optB88-vdW gives a neutral Br vacancy (V$_{\mathrm{Br}}$) in RbMnCl$_2$Br (I4/mcm) (30-atom cell) (remark: doubtful) a net spin magnetic moment per cell of 0.000 Bohr magnetons and a largest single-site spin moment (m$_{max}$) of 4.344 Bohr magnetons.